amorphous SiO2 surface bearing 4.1 OH groups per nm², reaction [C6H4N3]* + RuO4 → [C6H4N3]O2RuO2* at a full inhibitor layer of benzotriazole (bound by benzotriazole + OH* → C6H4N3* + H2O; 2.1 per nm²), less one molecule per cell,, supercell area of 1.45 nm² / r²SCAN+rVV10 (remark: an unconfirmed saddle; one patch of a glass that a learned potential made; the reference layer relaxed to a lower form; the slab has a lower form) / reacting C-O distance at the transition state (shorter of two): 1.95 Å / reacting C-O distance at the transition state (longer of two): 2.02 Å
amorphous Si3N4 film surface with NH2 and NH site densities of 4.3 and 4.3 nm⁻², respectively, reaction [C5H7O2]* + RuO4 → [C5H7O2]O2RuO2* at a full inhibitor layer of acetylacetone (enol) (bound by Hacac + NH2* → C5H7O2* + NH3; 3.4 per nm²), less one molecule per cell,, supercell area of 1.16 nm² / r²SCAN+rVV10 (remark: an unconfirmed saddle; one patch of a glass that a learned potential made; the slab has a lower form) / reacting C-O distance at the transition state (shorter of two): 2.01 Å / reacting C-O distance at the transition state (longer of two): 2.04 Å